First-principles data

We ran transition-state theory on ωB97M-V//r2SCAN+rVV10 on Mo(C6H6)2 adsorbed on a full inhibitor layer of (dimethylamino)trimethylsilane (bound by SiMe3(NMe2) + H* → SiC3H9* + C2H7N; 2.8 per nm²) on a-SiO₂ slab with 4.1 surface OH per nm² (surface cell area 1.45 nm², p = 10 Pa) (remark: not checked against measurements; a structure isn't fully relaxed; one patch of a glass that a learned potential made; the slab has a lower form; with estimated vibrations) and found that its log10(equilibrium coverage) of the molecularly adsorbed species at 250 °C, as a fraction of sites and with reactions neglected is -6.4.